Simulation summary

HSE06@PBE run on 1T-hafnium(IV) sulfide, +2% uniaxial strain along [1-100], other dimensions held finished: theoretical smallest direct gap = 2.802 eV
RPBE run on trigonal Hg2Cd4STe5 (P3m1), -2% uniaxial strain along [0001] (remark: doubtful: the gap is so narrow that the bands may be crossed or inverted) finished: theoretical smallest direct gap = 0.055 eV
HSE03 run on ordered MoS0.5Se1.5, two-dimensional crystal finished: theoretical smallest direct gap = 1.786 eV
PBE0 run on trigonal ordered Sn0.875Si0.125 (P3m1), +1.5% biaxial strain in the (10-10) plane finished: theoretical smallest direct gap = 0.304 eV
DFT-LDA run on cubic LaMgKTeO6 (F-43m) finished: theoretical smallest direct gap = 2.075 eV
DFT-LDA run on tetragonal ordered Na2S0.5Se0.5 (P4/mmm) finished: theoretical smallest direct gap = 2.111 eV
HSE06 hybrid DFT run on c-hafnium(IV) oxide, at 4 GPa finished: theoretical smallest direct gap = 5.470 eV [expt.: HfO2 (phase not stated) at ambient pressure: smallest direct gap = 5.9 eV]
HSE06@PBE run on rhombohedral ordered Hg0.5Zn0.5Te (R3m) finished: theoretical smallest direct gap = 0.797 eV
WC run on trigonal Zn2MgS2Se (P3m1), -1.5% biaxial strain in the (0001) plane finished: theoretical smallest direct gap = 1.449 eV
DFT (PBEsol) run on ordered MoSSe0.5Te0.5, two-dimensional crystal finished: theoretical smallest direct gap = 1.445 eV
HSE06@PBE run on trigonal tin(IV) oxide (SnO2) (P3221) finished: theoretical smallest direct gap = 3.429 eV [expt.: SnO2 (P42/mnm): band gap = 3.7 eV (n-type)]
HSE06 hybrid DFT run on GeSb2SeTe3, two-dimensional crystal, +0.5% uniaxial strain along a shortest lattice vector finished: theoretical smallest direct gap = 0.719 eV